At the AK13 level, Cs2HgSnS4 (space group C2) shows a calculated Eg^dir of 2.715 eV.